compound; system; theory; remark; root-mean-square radius of the extra electron's orbital in the relaxed anion [Å]
gaseous SnH3(vinyl); name: trihydrido(vinyl)tin; ωB97M-V//ωB97X-D3(BJ); the ion is at best metastable; 2.4